DFT results

[ωB97X-D3(BJ)] reaction Rh(CH₂CHCH₂)₃(g) + Si₂Cl₆(g) → Rh(CH₂CHCH₂)₂(SiCl₃)(g) + SiCl₃CH₂CHCH₂(g): Rh-Si distance (new bond, first product) = 2.24 angstrom, MBO(Rh–Si) for the new bond in the first product = 0.95, partial atomic charge (Hirshfeld) on Rh in product 1 = 0.23 e, new Si–C bond length in the second product = 1.85 angstrom, Mayer bond order of the new Si-C bond in the second product = 1.10, Hirshfeld charge at the Si center of the second product = 0.36 e
[ωB97X-D3(BJ)] reaction RhCl(PF₃)₂(g) + SiHCl₃(g) → Rh(SiCl₃)(PF₃)₂(g) + HCl(g) (remark: an atom bridges the metal and another atom in the product): Rh-Si distance (new bond, first product) = 2.24 angstrom, MBO(Rh–Si) for the new bond in the first product = 0.91, partial atomic charge (Hirshfeld) on Rh in product 1 = -0.04 e